Formula, Space group, System, Functional, Result
In2AlP3, "Imm2, no. 44", using the In2AlAs3 cell parameters, HSE06@PBE, calculated minimum direct band gap 1.362 eV
Ga2Al3AsSb4, "Cm, no. 8", +1% strain applied along the [010] axis, HSE06, cell length a 22.28 Å; b lattice parameter 4.334 Å; lattice parameter c 6.031 Å; mass density 4.635 g/cm^3; average nearest-neighbor distance ⟨dNN⟩ 2.590 Å; shortest Sb–neighbor distance in the first coordination shell 2.651 Å